Simulation summary

Task: estimate the DFT (LDA) result for Nb$_{2}$Zr$_{2}$CN$_{3}$ in R$\bar{3}$m.
Answer: density of states N(E) averaged over approximately E$_{F}$ ± 0.2 eV 0.357 states/eV per atom

Q: What does HSEsol give for FeCo$_{2}$Ni$_{2}$ intermetallic in R3m ((0001) biaxial strain, ε = -0.75%) (remark: doubtful: the run may have ended in a false, metastable or unconverged electronic or spin state)?
A: The density of states N(E) averaged over approximately E$_{F}$ ± 0.2 eV is 0.464 states/eV per atom, the spin polarization P close to the Fermi level is -57.82 % and the max. atomic spin moment m$_{s}$ is 3.047 μB.

Q: What does SCAN give for Sc$_{3}$VO$_{6}$ (scandium vanadium oxide) in R3?
A: The density of states N(E) averaged over approximately E$_{F}$ ± 0.2 eV is 0.649 states/eV per atom, the spin polarization P close to the Fermi level is 100 % and the max. atomic spin moment m$_{s}$ is 1.809 μB.

Task: estimate the BLYP result for V$_{3}$Zn$_{2}$ intermetallic in I4/mmm.
Answer: density of states N(E) averaged over approximately E$_{F}$ ± 0.2 eV 0.813 states/eV per atom

Task: estimate the optB86b-vdW result for IrAg$_{7}$ intermetallic in Fm$\bar{3}$m (9 GPa).
Answer: density of states N(E) averaged over approximately E$_{F}$ ± 0.2 eV 0.400 states/eV per atom

Q: What does SOGGA11 give for Ce$_{2}$Pt$_{4}$ZnSn$_{3}$ intermetallic in P$\bar{4}$m2 (biaxially strained by -2.25% in the (110) plane, cell otherwise fixed)?
A: The density of states N(E) averaged over approximately E$_{F}$ ± 0.2 eV is 1.851 states/eV per atom, the spin polarization P close to the Fermi level is 53.21 % and the max. atomic spin moment m$_{s}$ is 0.537 μB.

Task: estimate the MN15-L result for Cd2SnCuO4 in Imm2.
Answer: density of states N(E) averaged over approximately E$_{F}$ ± 0.2 eV 0.244 states/eV per atom

Task: estimate the DFT (r2SCAN) result for Ni$_{5}$PdGe$_{3}$ (nickel palladium germanide) in Amm2 (remark: doubtful: it relaxed to a cell whose proportions differ from the given one's by over 8%).
Answer: density of states N(E) averaged over approximately E$_{F}$ ± 0.2 eV 0.282 states/eV per atom

Task: estimate the HSE12s+SOC result for IrNiCu$_{2}$ intermetallic in C2/m.
Answer: density of states N(E) averaged over approximately E$_{F}$ ± 0.2 eV 0.336 states/eV per atom and mean Fermi velocity ⟨v$_{F}$⟩ 5.513 10⁵ m/s

Task: estimate the DFT (LDA) result for TiPtSi$_{2}$ (titanium platinum silicide) in Pmmm.
Answer: density of states N(E) averaged over approximately E$_{F}$ ± 0.2 eV 0.556 states/eV per atom and mean Fermi velocity ⟨v$_{F}$⟩ 4.551 10⁵ m/s

Task: estimate the DFT (r2SCAN) result for FeMn2TiO6 in R3.
Answer: density of states N(E) averaged over approximately E$_{F}$ ± 0.2 eV 0.381 states/eV per atom, spin polarization P close to the Fermi level -99.80 % and max. atomic spin moment m$_{s}$ 4.191 μB

Q: What does LDA (VWN) give for PbCd2SnSe4 in Pmmm?
A: The density of states N(E) averaged over approximately E$_{F}$ ± 0.2 eV is 0.174 states/eV per atom.

Task: estimate the hybrid DFT (HSE06) result for Al$_{4}$NAsSb$_{2}$ in P3m1.
Answer: density of states N(E) averaged over approximately E$_{F}$ ± 0.2 eV 0.101 states/eV per atom

Task: estimate the rev-vdW-DF2 result for V$_{6}$RhPd intermetallic in Pm$\bar{3}$.
Answer: density of states N(E) averaged over approximately E$_{F}$ ± 0.2 eV 1.176 states/eV per atom

Q: What does DFT (r2SCAN) give for Zr3PtNiAgAl3 in P-6?
A: The density of states N(E) averaged over approximately E$_{F}$ ± 0.2 eV is 0.553 states/eV per atom, the Voigt–Reuss–Hill shear modulus is 58.87 GPa, the Young's modulus E in the Hill approximation is 155.2 GPa, the C$_{11}$ is 210.2 GPa, the C$_{12}$ is 94.72 GPa and the C$_{13}$ is 124.7 GPa.

Q: What does optPBE-vdW give for ordered In$_{0.5}$Ga$_{0.5}$Bi in I$\bar{4}$2d ((001) biaxial strain, ε = +3.6%)?
A: The density of states N(E) averaged over approximately E$_{F}$ ± 0.2 eV is 0.119 states/eV per atom.

Task: estimate the OFR2 result for Cu$_{3}$Ir$_{4}$ intermetallic in I4/mmm.
Answer: density of states N(E) averaged over approximately E$_{F}$ ± 0.2 eV 0.833 states/eV per atom

Q: What does DFT (r2SCAN) give for NbGe2 in I4/mmm (+1.5% biaxial strain in the (001) plane, other dimensions held)?
A: The density of states N(E) averaged over approximately E$_{F}$ ± 0.2 eV is 0.309 states/eV per atom, the mean Fermi velocity ⟨v$_{F}$⟩ is 7.227 10⁵ m/s, the E$_{strained}$ − E$_{unstrained}$ is 8.041 meV/atom and the mean in-plane stress σ$_{∥}$ (positive = tensile) is 5.046 GPa.

Task: estimate the DFT (r2SCAN) result for Sc4AsS4 in I4/m.
Answer: density of states N(E) averaged over approximately E$_{F}$ ± 0.2 eV 0.288 states/eV per atom

Task: estimate the r2SCAN+SOC result for Ca$_{2}$MgHg$_{4}$Ga$_{3}$ intermetallic in P$\bar{4}$m2 (in the Ca$_{2}$MgAu$_{4}$Ga$_{3}$ lattice).
Answer: density of states N(E) averaged over approximately E$_{F}$ ± 0.2 eV 0.360 states/eV per atom

Q: What does vdW-DF-cx give for SbTe$_{3}$ in Cmcm?
A: The density of states N(E) averaged over approximately E$_{F}$ ± 0.2 eV is 0.580 states/eV per atom.

Task: estimate the DFT (LDA) result for Pt$_{5}$Ag intermetallic in Cmmm.
Answer: density of states N(E) averaged over approximately E$_{F}$ ± 0.2 eV 1.157 states/eV per atom

Task: estimate the DFT (PBEsol) result for Al5N2P2As in I-4m2.
Answer: density of states N(E) averaged over approximately E$_{F}$ ± 0.2 eV 0.078 states/eV per atom

Q: What does DFT (r2SCAN) give for AuPt$_{5}$ intermetallic in C2/m (16 GPa)?
A: The density of states N(E) averaged over approximately E$_{F}$ ± 0.2 eV is 1.296 states/eV per atom.

Task: estimate the hybrid DFT (HSE06) result for Co$_{4}$NiCu$_{5}$ intermetallic in P3m1.
Answer: density of states N(E) averaged over approximately E$_{F}$ ± 0.2 eV 0.358 states/eV per atom, spin polarization P close to the Fermi level -37.01 % and max. atomic spin moment m$_{s}$ 2.131 μB

Q: What does DFT (r2SCAN) give for Y$_{4}$SeO$_{2}$ in R$\bar{3}$m ((11$\bar{2}$0) biaxial strain, ε = +0.5%)?
A: The density of states N(E) averaged over approximately E$_{F}$ ± 0.2 eV is 0.432 states/eV per atom, the E$_{strained}$ − E$_{unstrained}$ is 0.563 meV/atom and the mean in-plane stress σ$_{∥}$ (positive = tensile) is 0.912 GPa.

Task: estimate the hybrid DFT (HSE06) result for PdB (palladium boride) in Cmcm.
Answer: density of states N(E) averaged over approximately E$_{F}$ ± 0.2 eV 0.285 states/eV per atom and mean Fermi velocity ⟨v$_{F}$⟩ 7.090 10⁵ m/s

Q: What does rSCAN give for Pb7Sn2 in P-31m (remark: doubtful)?
A: The density of states N(E) averaged over approximately E$_{F}$ ± 0.2 eV is 0.416 states/eV per atom.

Task: estimate the DFT (PBEsol) result for MnCoPd$_{2}$Ni$_{2}$ intermetallic in P2/m.
Answer: density of states N(E) averaged over approximately E$_{F}$ ± 0.2 eV 1.111 states/eV per atom, spin polarization P close to the Fermi level -26.72 %, Voigt–Reuss–Hill shear modulus 71.86 GPa, Young's modulus E in the Hill approximation 190.9 GPa, max. atomic spin moment m$_{s}$ 3.226 μB and Poisson's ratio from the Hill-averaged bulk and shear moduli 0.328

Task: estimate the OFR2 result for C49 titanium disilicide.
Answer: density of states N(E) averaged over approximately E$_{F}$ ± 0.2 eV 0.259 states/eV per atom

Task: estimate the BEEF-vdW result for FeAg$_{8}$ intermetallic in I4/mmm.
Answer: density of states N(E) averaged over approximately E$_{F}$ ± 0.2 eV 0.655 states/eV per atom, spin polarization P close to the Fermi level -58.96 % and max. atomic spin moment m$_{s}$ 2.995 μB

Q: What does MVS give for Mn$_{2}$CoCd intermetallic in F$\bar{4}$3m (remark: not the ground state)?
A: The density of states N(E) averaged over approximately E$_{F}$ ± 0.2 eV is 0.965 states/eV per atom, the mean Fermi velocity ⟨v$_{F}$⟩ is 2.996 10⁵ m/s, the spin polarization P close to the Fermi level is -66.14 % and the max. atomic spin moment m$_{s}$ is 3.622 μB.